At the DFT-PBEsol level, PdPb2 (space group Fm-3m) shows a density of 11.56 g/cm³ and a states at Fermi level of 0.48 per eV per atom. At the DFT-PBE level, Pt2In6Te (space group I4/mmm) shows a density of 8.46 g/cm³, an energy above competing phases of 74 meV/atom, a cohesive energy of 3.36 eV/atom and a states at Fermi level of 0.48 per eV per atom. According to DFT-r2SCAN, BaCoRuAs2 (space group I-4m2) has a density of 7.24 g/cm³, an energy above competing phases of 13 meV/atom, a cohesive energy of 4.47 eV/atom and a states at Fermi level of 0.44 per eV per atom. According to r2SCAN+rVV10, RbSbSe2 (space group P-1) has a density of 4.31 g/cm³ and a cohesive energy of 3.06 eV/atom. According to DFT-r2SCAN, Na2MgSiS4 (space group I-42m) has a density of 2.33 g/cm³, an energy above competing phases of 41 meV/atom and a cohesive energy of 3.82 eV/atom. At the DFT-r2SCAN level, Ni3Bi5S2 (space group P-3m1) shows a density of 9.56 g/cm³, an energy above competing phases of 140 meV/atom, a cohesive energy of 3.21 eV/atom and a states at Fermi level of 0.48 per eV per atom. Measurements on SrH2 (Pnma) find a density of 3.27 g/cm³ (distorted PbCl2 type). According to optB86b-vdW, cotunnite-type SrH2 (space group Pnma) has a density of 3.40 g/cm³ and an energy above competing phases of -552 meV/atom. According to r2SCAN+D4, Si2SeCl2 (space group Cmcm) has a density of 2.49 g/cm³ and an energy above competing phases of 81 meV/atom. At the DFT-r2SCAN level, Ca3Be4Si4 (space group I4/mmm) shows a density of 2.42 g/cm³, an energy above competing phases of 85 meV/atom, a cohesive energy of 3.95 eV/atom and a states at Fermi level of 0.08 per eV per atom. At the DFT-r2SCAN level, Na2HgPb (space group Cmcm) shows a density of 6.54 g/cm³, an energy above competing phases of 24 meV/atom, a cohesive energy of 1.60 eV/atom and a states at Fermi level of 0.22 per eV per atom. According to DFT-PBEsol, Mg3GeN (space group Pm-3m) has a density of 3.48 g/cm³ and a states at Fermi level of 0.66 per eV per atom. When LiHF2 (R-3m) is measured, the density is 2.22 g/cm³. According to DFT-r2SCAN, LiHF2 (space group Pnnm) has a density of 2.45 g/cm³, an energy above competing phases of 8 meV/atom and a cohesive energy of 3.87 eV/atom. According to r2SCAN+rVV10, K2CoIO6 (space group R3) has a density of 4.38 g/cm³ and a cohesive energy of 3.73 eV/atom. At the r2SCAN+D4 level, Hg3SiSe2F6 (space group P-3m1) shows a density of 6.93 g/cm³. At the DFT-r2SCAN level, MgHg2 (space group I4/mmm) shows a density of 10.84 g/cm³, an energy above competing phases of 19 meV/atom, a cohesive energy of 1.01 eV/atom and a states at Fermi level of 0.25 per eV per atom. According to r2SCAN+rVV10, Na2SnAs2 (space group I-42d) has a density of 3.94 g/cm³ and a cohesive energy of 2.80 eV/atom. According to r2SCAN+rVV10, InAlS3 (space group P61) has a density of 3.40 g/cm³, an energy above competing phases of 4 meV/atom and a cohesive energy of 4.14 eV/atom. At the DFT-r2SCAN level, YNi2B2C (space group I4/mmm) shows a density of 6.18 g/cm³, an energy above competing phases of -29 meV/atom, a cohesive energy of 6.13 eV/atom and a states at Fermi level of 0.55 per eV per atom. At the r2SCAN+rVV10 level, Nd4CN3 (space group Pm-3m) shows a density of 7.51 g/cm³, an energy above competing phases of 136 meV/atom and a states at Fermi level of 0.36 per eV per atom. At the r2SCAN+rVV10 level, TiMoO2(PO4)2 (space group P4/n) shows a density of 3.82 g/cm³ and a cohesive energy of 5.85 eV/atom. At the DFT-r2SCAN level, Ac4OsBr4 (space group C2/c) shows a density of 6.89 g/cm³, an energy above competing phases of 52 meV/atom and a cohesive energy of 4.49 eV/atom. According to r2SCAN+rVV10, AgScS2 (space group Pbcn) has a density of 4.80 g/cm³ and a cohesive energy of 4.75 eV/atom. According to r2SCAN+rVV10, WC-type ZrS has a density of 5.76 g/cm³, a cohesive energy of 6.43 eV/atom and a states at Fermi level of 0.07 per eV per atom. At the DFT-r2SCAN level, CaHgOBr2 (space group P2_1/m) shows a density of 5.45 g/cm³, an energy above competing phases of 0 meV/atom and a cohesive energy of 3.27 eV/atom. At the r2SCAN+rVV10 level, Cu2Te2I (space group Immm) shows a density of 6.58 g/cm³, an energy above competing phases of 61 meV/atom, a cohesive energy of 3.01 eV/atom and a states at Fermi level of 0.38 per eV per atom. When TiB2 (P6/mmm) is measured, the density is 4520 kg/m³, or 4.52 g/cm³ (hexagonal). According to DFT-r2SCAN, AlB2-type TiB2 has a density of 4.50 g/cm³, an energy above competing phases of -258 meV/atom and a states at Fermi level of 0.12 per eV per atom. According to r2SCAN+rVV10, LuSCl (space group Pmmn) has a density of 5.35 g/cm³ and a cohesive energy of 5.47 eV/atom. According to r2SCAN+rVV10, CsRbCu2Se2 (space group Amm2) has a density of 4.13 g/cm³, an energy above competing phases of 6 meV/atom and a cohesive energy of 3.35 eV/atom. According to DFT-PBEsol, Pb2WO5 (space group Cc) has a density of 9.54 g/cm³. According to r2SCAN+D4, TeCl2 (space group Pnn2) has a density of 3.68 g/cm³ and an energy above competing phases of 199 meV/atom. Experiment gives BiFeO3 (R3c) a density of 8.37 g/cm³. According to DFT (LDA), BiFeO3 (space group R3c) has a density of 8.97 g/cm³. At the r2SCAN+rVV10 level, La2RuI2 (space group P-3m1) shows a density of 6.09 g/cm³ and a cohesive energy of 4.61 eV/atom.